Calculated properties

## hexagonal SiC (silicon carbide) (space group P63mc), W substituting for Si at the Si core of an intrinsic (vacancy-type) Frank partial, 4H, 1/4[0001] Burgers vector, ⟨11-20⟩ line, (0001) fault, lowest core configuration found, one defect per 12.3 Å of dislocation line
HSE06 on r2SCAN geometries results
remark: the same calculation in r2SCAN missed its lab check in Si
defect–dislocation interaction energy, attraction counted as positive, Fermi energy 0.59 eV above the valence band edge: 1.25 eV
defect–dislocation interaction energy, attraction counted as positive, Fermi energy 2.27 eV above the valence band edge: 2.06 eV

## cubic InP (indium phosphide) (space group F-43m), P vacancy at the P core of the 60° perfect dislocation, Burgers vector 1/2⟨110⟩, line along ⟨110⟩, glide plane (111), core structure: glide set, with a 5/7 ring and a single period, one defect per 16.7 Å of line
r²SCAN results
remark: this method missed its lab check in Si
defect–dislocation binding energy for q = 0, positive for attraction: 2.09 eV